Simulation summary

At the HISS + transition-state theory with r2SCAN prefactors level, oxygen vacancy in amorphous InGaZnO4 (cooling rate 3 K/ps) (168-atom supercell, sample 8) (remark: a learned potential made the glass; not checked against measurements; corrected for the glass's own relaxation) shows an activation energy of the defect's diffusivity (charge +2, 100 to 400 °C) of 1.71 eV and a log10 of the diffusivity's Arrhenius prefactor in cm²/s (charge +2, 100 to 400 °C) of -0.3.